## O in place of N at the 180° domain wall on (10-10) in wurtzite GaN, the zigzag inversion boundary IDB*, charge +1, one defect per 99 Å² of wall, wall moving held flat
HSE06 on r²SCAN+rVV10 geometries results
remark: not checked against measurements
domain-wall propagation barrier in the absence of the defect, at equal wall area: 3.425 eV

## W [Im-3m], interstitial B
PBEsol + defect scattering theory results
remark: spin-orbit coupling would change it
dρ_0/dc (c → 0): 6.25 μΩ cm per at.%

## Hf<sub>0.5</sub>Zr<sub>0.5</sub>O<sub>2</sub> (polar orthorhombic, Pca2_1) co-doped with La on 6.25% and Al on 6.25% of cation sites, with charge-compensating vacancies on 3.12% of the O sublattice, stress-free, one quasi-random Hf14Zr14La2Al2O62 cell, single domain, axis 1 the long one and 3 along the polarization as counted from fluorite
DFT (PBEsol) results
remark: not checked against measurements; the polar phase is strongly distorted
C11: 294 GPa
C22: 348 GPa
C33: 353 GPa
C23: 123 GPa
C13: 103 GPa
C12: 123 GPa

## zinc-blende InP [F-43m], Ga on P's site, net spin 0 μB at charge +4 and 1 μB at charge +3, in a metastable form at charge +3
DD-r²SCAN results
remark: it has rearranged away from the named sites; one charge is never the lowest (negative U)
generalised configuration coordinate offset ΔQ between the +4 and +3 charge states: 5.32 amu^½ Å
peak atomic displacement for the +4/+3 charge-state pair: 0.42 Å